{"compound": "dissociation of adsorbed CH3CH2I into adsorbed C2H5 and I on Cl-precovered Rh(111) (6.0 Cl atoms per nm²)", "system": "surface cell area 1.01 nm²", "method": "r²SCAN+rVV10//rev-vdW-DF2", "remark": "the same calculation in rev-vdW-DF2 missed its lab check on clean surfaces' barriers; any barrier to entering the layer is left out; the slab's lower magnetic state isn't used", "transition-state energy referenced to the vapour-phase reactant [eV]": -0.28}
{"compound": "gaseous Si(NEtMe)(OMe)3", "system": "name: (ethylmethylamino)trimethoxysilane", "method": "G0W0@ωB97X-D3(BJ)//ωB97X-D3(BJ)", "ionization energy of occupied level 1, counted from the highest, degenerate levels grouped [eV]": 8.7, "ionization energy of occupied level 2, counted from the highest, degenerate levels grouped [eV]": 10.7, "ionization energy of occupied level 3, counted from the highest, degenerate levels grouped [eV]": 11.2, "ionization energy of occupied level 4, counted from the highest, degenerate levels grouped [eV]": 11.5, "ionization energy of occupied level 5, counted from the highest, degenerate levels grouped [eV]": 11.7, "ionization energy of occupied level 6, counted from the highest, degenerate levels grouped [eV]": 12.0}
{"compound": "single neon atom on an unsupported h-BN monolayer missing one nitrogen atom", "system": "defect relaxes to a structure with nonequivalent sides, one referred to as upper, at the TS for threading through", "method": "r²SCAN+rVV10", "pore expansion (mean in-plane displacement of the nearest atoms away from the guest) [Å]": 0.56}
{"compound": "acac ligand detachment from Ru(acac)3* to give Ru(acac)2* + acac* on Ru(0001) with Al preadsorbed at 13.2 × 10¹⁴ atoms/cm²", "system": "1.59 nm² cell, acac: acetylacetonate", "method": "RPBE//rev-vdW-DF2", "remark": "the surface itself rearranges; the search may have missed a lower arrangement of the layer; DFT didn't follow the whole path", "transition-state energy referenced to the vapour-phase reactant [eV]": 1.40}
{"compound": "*AlCl2F → *AlCl2 + *F on NiAl(100) (Al-terminated)", "method": "harmonic transition-state theory on optB88-vdW//rev-vdW-DF2", "remark": "the same calculation in rev-vdW-DF2 missed its lab check on barriers", "log10 of the rate constant of the forward reaction in s⁻¹ at 200 °C": 8.1, "log10 of the rate constant of the forward reaction in s⁻¹ at 300 °C": 9.0, "log10 of the rate constant of the forward reaction in s⁻¹ at 400 °C": 9.6, "log₁₀(k_−1/s⁻¹), reverse step, per site with θ = 1 for each reacting adsorbate, T = 300 °C": 9.4, "log10 of the reactive sticking coefficient at 300 °C": 0.0}
{"compound": "surface-fluorinated (-111)-oriented monoclinic HfO2 (fluorine areal density 18.3 nm⁻²)", "system": "N atom (bonded to 2 C and Ta; N-C 1.45 to 1.46 Å, N-Ta 1.94 Å; one of 2 alike) of intact adsorbed Ta(NMe2)5, surface concentration Γ = 0.76 nm⁻²", "method": "r²SCAN ΔSCF on r²SCAN+rVV10 geometries", "remark": "not checked against measurements; the surface is metastable, as it has a lower form; a bond of the surface opens", "N 1s core-level shift vs. N bonded to 2 C and Ta in gas-phase Ta(NMe2)5, averaged over 5 such atoms [eV]": 3.57, "initial-state part of the N 1s shift relative to N bonded to 2 C and Ta in gaseous Ta(NMe2)5, a mean over 5 such atoms [eV]": 4.36, "screening part of the nitrogen 1s chemical shift, ref. N bound to 2 C and Ta in gaseous PDMAT, averaged over 5 such atoms [eV]": -0.79}
{"compound": "α-cristobalite SiO2(101) with 4.9 single silanols per nm²", "system": "reaction O-SiH2Me* + O → O-SiH2(CH2)* + OH (hydrogen abstraction by a radical; following O-H* + SiH3Me → O-SiH2Me* + H2; the grafted Si is bonded to one O of the surface), 1.63 nm² cell", "method": "HSE06-D3(BJ)//r²SCAN+rVV10", "remark": "not checked against measurements", "overall reaction energy ΔE (isolated reactants → isolated products) [eV]": 0.00}
{"compound": "zinc-blende GaAs", "space_group": "F-43m", "system": "Ga on As's site next to S on As's site, charge +1, spin 1, about Cs symmetry, nucleus: S with 4 Ga at 2.44 to 2.50 Å, part of the defect, 4.03 Å from the atom with the most spin", "method": "PBEsol on HSE06 geometries", "remark": "the ground state is unsure", "³³S quadrupolar coupling constant CQ [MHz]": 3.34, "net unpaired spin inside the atomic Voronoi polyhedron [electrons]": 0.006}
{"compound": "Co(CO)3(NO) on Co/Si-terminated CoSi(100) in the presence of preadsorbed silicon (13.7 × 10¹⁴ atoms/cm²)", "system": "surface cell area 1.17 nm²", "method": "rev-vdW-DF2", "remark": "an adsorbed state may be short-lived", "shortest Co–Si bond length between adsorbate and surface [Å]": 2.39, "shortest N–Si bond length between adsorbate and surface [Å]": 1.77, "shortest O–Si bond length between adsorbate and surface [Å]": 1.72, "r_max(Co–C), adsorbate-internal bonds [Å]": 1.82, "intra-adsorbate C–O bond length [Å]": 1.15, "intra-adsorbate Co–N bond length [Å]": 2.01}
{"compound": "Hf-substituted ZnO (P63mc, Zn-site dopant fraction 6.25%, dopant concentration 2.6×10²¹ cm⁻³)", "system": "non-SOC calculation, ordered array of charge-neutral dopants, undoped r2SCAN cell parameters, dopant point group 3m", "method": "HSE06 on r²SCAN geometries", "remark": "not checked against measurements; another form is close in energy, and other methods may prefer it", "doping shift ΔEv of the lowest-energy component of the split VB edge [eV]": -0.586, "lowest-sublevel spectral weight of the split valence band edge Ev [%]": 7, "doping-induced shift of the second-lowest sublevel of the split valence band edge [eV]": -0.022, "share of the valence-band-edge spectral weight in the second-lowest split level [%]": 64}
{"compound": "amorphous In-Ga-Zn oxide (In:Ga:Zn = 1:1:2)", "system": "Zn atom (bonded to 4 O; 2.09 Å from the defect) at an O vacancy (charge 0; the missing O was bonded to 1 Ga and 2 Zn; nearest metals Zn at 1.6 Å, Ga at 1.6 Å, Zn at 2.1 Å, Zn at 3.3 Å and Ga at 3.3 Å)", "method": "r2SCAN", "remark": "not checked against measurements; a learned potential made the glass; includes a lasting rearrangement of the glass; with the core hole its sign may differ", "Zn 1s binding energy shift without final-state effects, relative to the Zn average in the defect-free film [eV]": 0.61, "Zn 1s BE shift (initial state only, same atom, defective minus pristine) [eV]": 0.57}
{"compound": "non-crystalline In–Ga–Zn oxide with [In]:[Ga]:[Zn] = 3:1:2", "system": "Zn atom (neighbours O at 1.91, 1.91, 2.09 and 2.21 Å; nearest metal Ga at 3.12 Å; 2.15 Å from the defect) at an O vacancy (charge +2; the missing O was bonded to 2 In and 1 Zn; nearest metals Zn at 2.2 Å, In at 2.3 Å, In at 2.4 Å, Zn at 2.7 Å and In at 3.0 Å)", "method": "HSE06 on r²SCAN geometries", "remark": "such values missed their lab check; a learned potential made the glass; includes a lasting rearrangement of the glass; the sign means little, as η is near 1", "⁶⁷Zn NQCC (C_Q) [MHz]": 28.3, "quadrupole asymmetry parameter η": 0.91}
{"compound": "all-amorphous HfO2-on-In3GaZn2O8 stack", "system": "O atom (bonded to 1 H at 1.01 Å, 2 Hf at 2.27 to 2.33 Å and 1 In at 2.36 Å; bonded to the added H; 0.5 Å into the amorphous HfO2 from the interface) at an O vacancy with added 2 H (charge +4; at the interface) in a stack", "method": "HSE06 ΔSCF", "remark": "atoms' shifts narrowly missed their lab check; one small model of the interface; includes a wider rearrangement of the stack; the passivant doesn't stay bonded at the defect", "O 1s BE shift (reference: mean peak position inside the amorphous HfO2, defect absent) [eV]": 1.90}
{"compound": "cubic scandia", "space_group": "Ia-3", "system": "pair made of a fluorine dopant on an oxygen site and interstitial hydrogen, charge -1, C1 symmetry, local vibrational mode: the highest of 3", "method": "r2SCAN", "harmonic wavenumber [cm^-1]": 1406, "harmonic vibrational frequency (80-site supercell, single k-point) [cm^-1]": 1429, "wavenumber ν̃ in the harmonic approximation for ²H on the defect's H site [cm^-1]": 1006}
{"compound": "ZnTe (zinc telluride)", "system": "zinc vacancy, net spin moment: 1 μB for charge -1, 0 μB for charge -2", "method": "HISS", "remark": "from an extrapolated curve; such barriers missed their lab check, and real ones can be far lower", "classical activation energy for hole capture at charge -2, from the CC diagram [eV]": 0.25, "Marcus barrier for hole capture in charge state -2 [eV]": 0.12}
{"compound": "clean NiSi(010) surface (indexed in Pnma with b as the shortest axis)", "system": "N atom (bonded to 2 C and Si, and to Si of the surface) of intact adsorbed SiH3(NEt2), surface concentration Γ = 0.89 nm⁻²", "method": "RPBE ΔSCF on r²SCAN+rVV10 geometries", "remark": "not checked against measurements; the thin slab distorts; the surface is metastable, as it has a lower form", "core-level N 1s binding-energy shift (relative to N bonded to 2 C and Si in gaseous SiH3(NEt2), after adding the adsorbate-free surface's work function) [eV]": 0.45}
{"compound": "freestanding 1L h-BN", "system": "one impact of a neutral 5 eV Cl atom, incident along the normal, aimed at a point 0.1 Å from the highest B atom, on a line that passes 0.10 Å from B at the top and 1.38 Å from N at the top, slab at 0 K, at the moment of the greatest force on the projectile", "method": "r2SCAN", "remark": "not checked against measurements; one trajectory, not a mean", "potential energy V (zero for the slab at rest with the projectile far away) [eV]": 3.03}
{"compound": "first transition state for cleavage of the Hf–O bond in the HfO2 cluster model Hf(OH)3-OHf(OH)3 by HF2⁻ in aqueous solution", "system": "4 further explicit waters, etchant at 1 mol/L, a path on which the metal first binds the new group; at this point: Hf-F forms", "method": "B3LYP-D4/C-PCM", "Hf–O_LG distance (LG: leaving group) [Å]": 2.147, "modulus of the imaginary frequency ωi [cm^-1]": 112, "interatomic distance r(Hf-F) for the developing bond [Å]": 2.884, "angle θ between the incipient bond and the bond to the leaving group (LG) [°]": 72}
{"compound": "indium gallium oxide (amorphous, 1 In per 5 Ga)", "system": "O atom (bonded to 4 Ga at 1.92 to 2.23 Å), undefected host, quenched structure no. 5", "method": "HSE06 on r²SCAN geometries", "remark": "such values missed their lab check; a learned potential made the glass", "¹⁷O quadrupole coupling constant (C_Q) [MHz]": -2.59}
{"compound": "ordered In0.25Al0.75P", "space_group": "P-43m", "system": "platinum dopant on an aluminum site, ordered phase of the alloy", "method": "r²SCAN with HSE06 band edges", "remark": "such peaks were too low in GaN", "vertical emission energy for radiative hole capture by the -1 state [eV]": 1.18}
{"compound": "CaTiO3-based perovskite alloy with 6 Sr on the Ca sublattice and 6 Zr on the Ti sublattice per 8 formula units", "system": "space group P1, single quasi-random configuration, relaxed stress-free cell, referred to pseudocubic axes a ≤ b ≤ c", "method": "LDA", "remark": "not checked against measurements; the perovskite cell's tilts and polarity may come from its cation order", "maximum deviation of the cell angles from 90° [°]": 0.2}
{"compound": "indium zinc oxide (amorphous, 5 In per 1 Zn)", "system": "H atom (neighbours Zn at 1.64 Å (which has 2 O), In at 1.91 Å (6 O); nearest O at 2.35 and 2.39 Å) at an O vacancy with one H 2.3 Å away (charge -1; as H on metal; the missing O was bonded to 1 In and 2 Zn; the metals nearest to the vacant site are Zn at 1.5 Å, Zn at 1.6 Å, In at 1.8 Å, In at 3.0 Å and In at 3.7 Å)", "method": "HSE06 on r²SCAN geometries", "remark": "such values missed their lab check, which had only other elements; a learned potential made the glass; it may ionize in a larger cell; metals trap two of the electrons, and in HSE06 such forms are almost never as stable as charge +1", "²H quadrupole coupling constant C_Q [MHz]": 0.069, "quadrupole asymmetry parameter η": 0.34}
{"compound": "rutile stannic oxide", "space_group": "P42/mnm", "system": "pair made of an aluminum dopant on a tin site and a nitrogen dopant on an oxygen site, charge +4, C1 symmetry, local vibrational mode: the 4th highest of 6 found about its light atoms", "method": "r2SCAN", "remark": "its lab check passed, but had no case like this; the defect has a further local mode, which wasn't calculated", "Δω_harm (¹⁴N → ¹⁵N at the defect N) [cm^-1]": -4.2}
{"compound": "α-AlF3(01-12) at its sixfold-coordinated site", "system": "ligand transfer F* + NbCl5 → Cl* + NbFCl4, which hands Cl to a top Al atom (originally bonded to 6 F), 1.92 nm² surface cell", "method": "transition-state theory on HSE06-D3(BJ)//r²SCAN+rVV10", "remark": "r2SCAN+rVV10 missed its lab check on barriers; a higher saddle may lie on the way; a lower path may exist; the products lie above the transition state", "log10 r (r in s⁻¹ per free site) from the gas phase at 1 Torr, 350 °C": 2.8, "log10 of the first-order rate constant in s⁻¹ for reaction of the adsorbed reactant at 150 °C": -2.0, "log10 of the first-order rate constant in s⁻¹ for reaction of the adsorbed reactant at 250 °C": 0.8, "log10 of the first-order rate constant in s⁻¹ for reaction of the adsorbed reactant at 350 °C": 2.8}
{"compound": "fifth transition state in the aqueous cleavage of the Si-Si bond of SiF2-Si on an edge of a ten-atom cage cut from silicon and capped with H, as on a (100) face (a cluster model of silicon) by NH2O⁻", "system": "3 further explicit waters, etchant at 1 mol/L, associative path; at this point: H transfer", "method": "B3LYP-D4/C-PCM", "length of the Si–Si bond to the leaving group [Å]": 4.532, "modulus of the imaginary frequency ωi [cm^-1]": 1131}
{"compound": "bare anatase TiO2(101)", "system": "reaction AlMe2(OiPr) → AlMe(OiPr)* + Me* (dissociative adsorption), 1.16 nm² cell", "method": "HSE06-D3(BJ)//r²SCAN+rVV10", "remark": "not checked against measurements", "pre-reaction adsorption energy (negative = energetically favorable) [eV]": -2.72, "ΔE from reactants at infinite separation to product [eV]": -2.97, "reaction energy referenced to the separated reactants, for the most favourable site found [eV]": -3.19}
{"compound": "P vacancy near the HfO2/In-terminated InP(001) interface", "system": "distance into InP from interface 1 of 8.0 Å, interface 1 being the upper (001) face of InP with cation termination, against HfO2, neighbours 4 In", "method": "HSE06", "remark": "one site in one model; this method missed its lab check", "isotropic hyperfine coupling constant A_iso of the 115In nucleus with the most spin density, charge state +2 [MHz]": 1120.5}
{"compound": "hexagonal lanthana", "space_group": "P-3m1", "system": "scandium dopant on a lanthanum site, charge -1, spin 1/2, about Cs symmetry, nucleus: Sc with 4 O at 2.00 to 2.02 Å, part of the defect, 3.52 Å from the atom with the most spin", "method": "r²SCAN on HSE06 geometries", "remark": "not checked against measurements; the cell is far too small for this state", "nuclear quadrupole coupling constant of ⁴⁵Sc [MHz]": -33.0}
{"compound": "H2 on H-terminated 4H-SiC(0001), all top-layer Si dangling bonds capped by H", "system": "non-dissociative adsorption, θ = 1.02 nm⁻²", "method": "HSE06-D3//r²SCAN+rVV10", "remark": "not checked against measurements", "adsorption energy, negative when adsorption is favourable [eV]": -0.05}
{"compound": "the aqueous cleavage of the Ti-N bond of Ti(OH)3-NHTi(OH)3 (a cluster model of the oxidised surface of a nitride of Ti) by HBr", "system": "3 further explicit waters, etchant at 1 mol/L, its parts already together, a path on which the metal first binds the new group", "method": "ωB97M-V/SMD//B3LYP-D4", "remark": "this method missed its lab check; rough, as its top isn't a saddle; the metal has fewer neighbors than in many solids, so may react far more easily than its film; the metal may hold too few waters; ωB97M-V's barriers on metals are below measured ones; forms with a further bridge, which can be much lower, were left out", "decadic logarithm of the Eyring–Polanyi rate per bond in s⁻¹ at 25 °C with the pre-formed etchant complex at 1 mol dm⁻³": 7.1}
{"compound": "clean W(110) surface", "system": "C atom (bonded to 2 H, N and C, and to W of the surface) of intact adsorbed Hf(NEtMe)4, surface concentration Γ = 0.67 nm⁻²", "method": "r²SCAN on r²SCAN+rVV10 geometries", "net Bader charge of the carbon atom in the ground state [e]": 0.26, "Bader charge of C with the core hole (hole charge included) [e]": -0.76, "gain in QTAIM electron population of the adsorbate due to the core hole (exaggerates the charge transfer)": 0.61}
{"compound": "layered hexagonal phase of BeO with a zinc cation fraction of 16.7%, constrained to stay flat", "system": "σ = 0, single SQS configuration, Be40Zn8O48", "method": "r2SCAN", "remark": "the same calculation in HSE06 missed its lab check", "calculated E_gap (counting any defect levels) [eV]": 4.4}